{"compound": "Pd2Cu3Au", "space_group": "Cmmm", "method": "DFT-r2SCAN", "resistivity times mean free path along worst axis [×10⁻¹⁶ Ω m²]": 13.2}
{"compound": "MgNiRhO4", "space_group": "Imma", "method": "r2SCAN+U", "field gradient Vzz (Mg) [×10²¹ V/m²]": -0.04, "field gradient Vzz (Ni) [×10²¹ V/m²]": 1.50, "field gradient's asymmetry (Ni)": 0.53, "quadrupole coupling size (Ni) [MHz]": 5.86, "highest NQR line (Ni) [MHz]": 3.06, "field gradient Vzz (Rh) [×10²¹ V/m²]": -7.53}